Task: estimate the r2SCAN on HSE06 geometries result for a defect pair of an yttrium atom occupying a zirconium lattice site and an interstitial hydrogen atom in zircon-type ZrSiO₄ (charge -1, spin 1/2, about C1 symmetry) (remark: this charge is never the stable one).
Answer: total spin population on the H atoms 0.02 electrons, total spin population on the O atoms 0.20 electrons, total spin population on the Si atoms 0.02 electrons, total spin population on the Y atoms 0.00 electrons and total spin population on the Zr atoms 0.76 electrons

Task: estimate the optB88-vdW//rev-vdW-DF2 result for an adlayer of atomic O on Al/Cu-terminated θ-CuAl₂(101) (1.41 nm² cell) (remark: not checked against measurements; the surface itself rearranges; may be far too high, as forms that rebuild the surface were set aside; the thin slab's top layer has slid).
Answer: average formation energy per adsorbate at a coverage of 13.5 nm⁻², relative to gas-phase O₂ -4.48 eV